With LDA, we obtain for the (010) face of ruthenium iridium oxide (RuIrO4) (Cmmm) (6.3 Å thick film) a work function of 6.1 eV.
With PBEsol, we obtain for the point defect C_N (site 1 of 2) in β-Si3N4 (P63/m) (1/16 substitution) a net spin moment of the cell of 1 μB and a largest spin moment on one atom of 0.221 μB.
With HSE06@PBE, we obtain for a sheet of SnSSe (Pm) (2 layers) an ionization potential of 6.5 eV.
Calculations on the point defect I_i^0 in Rb2O6IBr (R3m) (cell size N_atoms = 30) with r2SCAN+rVV10 (remark: doubtful) yield a net spin moment of the cell of 0.500 μB and a largest spin moment on one atom of 0.086 μB.
Calculations on BaSiO3 (P212121) with vdW-DF-cx (remark: doubtful: it includes the strain energy of another functional's geometry) yield a formation energy of -3.1 eV/atom. Measurements on it find a formation enthalpy of -3.3655 eV/atom (298 K).
Calculations on Ga8PN5As2 (Imm2) with PBE (remark: doubtful: it includes the strain energy of another functional's geometry) yield a formation energy of -0.2 eV/atom.
With PET-OMat-S+D3(BJ) (machine-learned potential), we obtain for Zn2NCl (R3m) an elastic constant C44 of 1.66 GPa.
Calculations on ordered Cu2Sb0.5As0.5 (P4mm) with PBEsol yield a lattice constant a of 3.867 Å and a lattice constant c of 5.946 Å.
Calculations on ordered TiS1.5Se0.5 (Cm) with PBE+D3(BJ) yield a lattice constant a of 11.84 Å, a lattice constant b of 3.338 Å, a lattice constant c of 5.784 Å, a density of 3.990 g/cm³, a mean distance to the nearest neighbour of 2.433 Å and a β of the conventional cell of 99.34 °.
Calculations on the point defect F_O in titanium oxide (TiO2) (P6422) (F doping level: 16.7%) with PBEsol yield a net spin moment of the cell of 1 μB and a largest spin moment on one atom of 0.252 μB.
Calculations on the (100) face of lanthanum rhodium germanide (LaRhGe3) (I4mm) (4.5 Å thick film) with optB88-vdW (remark: doubtful: it includes the strain energy of another functional's geometry) yield a surface energy of 1.1 J/m2.
With PBE, we obtain for a (110) slab of lead selenide (PbSe) (t ≈ 15 Å, outermost Pb atoms replaced with Sn) an electron affinity of 4.4 eV.
With r²SCAN, we obtain for the (11-20) face of cerium nickel silicide (Ce2NiSi3) (P-6m2) (4.0 Å thick film) a work function of 4.0 eV.
With MACE-MPA-0 (machine-learned potential), we obtain for SnSiGe2O8 (Pmmm) a formation energy of -1.9 eV/atom.
Calculations on AlIn3Sb2Bi2 (Fmm2) with MACE-MPA-0 (machine-learned potential) (remark: doubtful: it includes the strain energy of another functional's geometry) yield an energy of mixing from In2SbBi and Al2SbBi in the P4mm structure of 25.10 meV/atom.
Calculations on the point defect Al_Si in GeSi2O6 (C2) (Al doping level: 25%) with SCAN yield a net spin moment of the cell of 1 μB and a largest spin moment on one atom of 0.235 μB.